HfZr2MoN4 in P3m1 by PET-OMat-S (machine-learned potential) → volume 11.4 A^3/atom
ordered In0.2Ga0.8P0.2As0.8 in R3m, +1.5% biaxial strain in the (0001) plane, other dimensions held by HSE → nearest-neighbor distance averaged over all atoms 2.466 Å, shortest bond length from P to its first coordination sphere 2.382 Å, largest P–ligand distance in the first coordination shell 2.477 Å
Al2CS in P-4m2, +4.5% shear strain between [001] and [110] by DFT-LDA → computed bandgap energy 0.25 eV
ordered InTe0.25Se0.5S0.25 in Pm by EV93 → computed E_g (direct) 0.986 eV
Sr3MgO4 in Cmmm by DFT-LDA (remark: doubtful: it includes the strain energy of another functional's geometry) → E_form -2.94 eV/atom
calcium thioaluminate in I422 by DFT-LDA (remark: doubtful) → average electron effective mass 0.52 m₀
Ba2Bi2O2Te3 in C2/m by MACE-MPA-0 (machine-learned potential) → bulk modulus B_0 28 GPa
cadmium metaarsenate in P-31m by GGA-PBEsol → bulk modulus B_0 143 GPa
VCr3B2 in Fmm2, +0.8% uniaxial strain along [001] by vdW-DF3-opt2 → density of electronic states g(E) within roughly 0.2 eV on either side of the Fermi level 0.824 states/eV per atom, strain energy per atom 0.805 meV/atom, σ (uniaxial, tension positive) 3.402 GPa
Au4CuAl in Cmmm by SCAN+rVV10 (remark: doubtful: it includes the strain energy of another functional's geometry) → E_form -0.30 eV/atom
Ca2Pb3O8 in C2/m, at 15 GPa by HSE → computed E_g (direct) 3.095 eV
ordered LaSn0.75Ge0.25 in Cm by LAK (remark: doubtful: it includes the strain energy of another functional's geometry) → E_form -0.81 eV/atom
vanadyl arsenate in P4/nmm by r2SCAN+D3(BJ) → E_form -1.86 eV/atom
La6Zn4AlSi in I4/mmm by r²SCAN → density 6.006 g/cm3, nearest-neighbor distance averaged over all atoms 3.227 Å, unit-cell edge length a 5.244 Å, unit cell dimension c 23.13 Å, avg. NN distance at the Si site (8 neighbors) 3.253 Å
YCuGa5 in P4/mmm by LAK → density of electronic states g(E) within roughly 0.2 eV on either side of the Fermi level 0.331 states/eV per atom
scandium niobate in F-43m, on the lattice of AlNbO4 by r²SCAN (remark: without LO-TO splitting) → top zone-centre optical mode 1239 cm-1